* Tl3Pb (P63/mmc): PBEsol volume per atom 28.6 A^3/atom
* trigonal Au$_{2}$Ni$_{2}$Pd$_{2}$InGe (P3m1, no. 156): LDA (remark: doubtful) electronic density of states near the Fermi level (within about 0.4 eV) 0.779 states/eV per atom
* L12 Pt3Sn (Pm-3m): MS2 electronic density of states near the Fermi level (within about 0.2 eV) 0.306 states/eV per atom, mean Fermi velocity ⟨v$_{F}$⟩ 3.167 10⁵ m/s
* RhPt (R-3m), +1.6% biaxial strain in the (0001) plane: r2SCAN volume per atom 14.8 A^3/atom